DFT results

DFT-PBE predicts that SiSn in #51 (-0.75% isotropic strain within the (001) plane) (remark: doubtful) has a density of states within about 0.2 eV of the Fermi energy of 0.075 states/eV per atom.
SCAN gives PdPtNi2Si4 in Pm (+4.5% uniaxial strain along [010]) a density of states within about 0.2 eV of the Fermi energy of 0.238 states/eV per atom.
DFT-PBE gives HfAl2 in #227 a density of states within about 0.2 eV of the Fermi energy of 0.316 states/eV per atom, a Hill shear modulus of 93.35 GPa, a VRH Young's modulus of 222.0 GPa, a second-order elastic constant C11 of 254.9 GPa, a second-order elastic constant C12 of 51.12 GPa and a second-order elastic constant C44 of 88.04 GPa.
RPBE gives Si2Ni in #225 a density of states within about 0.2 eV of the Fermi energy of 0.309 states/eV per atom and a Fermi-surface average of vF of 6.986 10⁵ m/s.
DFT (LDA) predicts that MnFe3 in #187 has a density of states within about 0.2 eV of the Fermi energy of 1.199 states/eV per atom and a Fermi-surface average of vF of 3.309 10⁵ m/s.
SCAN gives zinc silicon arsenide in #160 a density of states within about 0.2 eV of the Fermi energy of 0.122 states/eV per atom.
rSCAN gives AgCu2In in #216 (pressure: 6 GPa) a density of states within about 0.2 eV of the Fermi energy of 0.248 states/eV per atom and a Fermi-surface average of vF of 13.61 10⁵ m/s.
DFT-PBEsol gives Ru3Co2Ni3 in #115 (using the Fe3Co2Ni3 cell parameters) a density of states within about 0.2 eV of the Fermi energy of 1.371 states/eV per atom, a spin polarization near the Fermi level of -22.51 % and a largest single-site spin moment (m_max) of 0.925 Bohr magnetons.
AM05 gives sulphur in #221 (uniaxial strain ε = +1% along [111]) a density of states within about 0.2 eV of the Fermi energy of 0.445 states/eV per atom and a Fermi-surface average of vF of 15.12 10⁵ m/s.
revPBE gives Ta2NbSi6 in #21 (using the Ta2NbGe6 cell parameters) a density of states within about 0.2 eV of the Fermi energy of 0.392 states/eV per atom.
DFT-PBEsol predicts that FeB-type YNi in Pnma has a density of states within about 0.2 eV of the Fermi energy of 0.742 states/eV per atom.
DFT-PBEsol predicts that Ti2HfCN2 in #156 has a density of states within about 0.2 eV of the Fermi energy of 0.353 states/eV per atom.